DFT results

c-Si, interstitial gold atom, charge 0, spin 1/2, about Td symmetry, nucleus: Si with 4 Si at 2.36 Å, 7.08 Å from the atom with the most spin, mean of 4 alike
functional: HSE
remark: this charge is never the stable one; probably depends on the cell's size; rough, as it's sensitive to the k-mesh; the isotropic part lacks core polarization
isotropic ²⁹Si hyperfine parameter A$_{iso}$: -4.66 MHz
A$_{dip}$(²⁹Si) (A∥ = A$_{iso}$ + 2A_dip): -0.02 MHz

beta-Si3N4 (space group P63/m), O on N's site next to interstitial O, charge 0, spin 1/2, on the N site with 3 Si at a mean 1.73 Å, about Cs symmetry, nucleus: Si with 4 N at 1.73 to 1.77 Å, 2.49 Å from the atom with the most spin
functional: HSE
remark: the isotropic part lacks core polarization
isotropic ²⁹Si hyperfine parameter A$_{iso}$: -2.60 MHz
A$_{dip}$(²⁹Si) (A∥ = A$_{iso}$ + 2A_dip): -0.58 MHz

α-quartz SiO$_2$ (space group P3$_2$21), silicon-site vacancy neighboring a carbon-for-silicon substitution, charge -3, spin 1/2, about C1 symmetry, nucleus: Si with 4 O at 1.58 to 1.65 Å, 3.59 Å from the atom with the most spin
functional: r2SCAN on HSE06 geometries
remark: HSE06, which gave the structure, may spread the hole too far; the isotropic part lacks core polarization
isotropic ²⁹Si hyperfine parameter A$_{iso}$: -21.0 MHz
A$_{dip}$(²⁹Si) (A∥ = A$_{iso}$ + 2A_dip): -4.91 MHz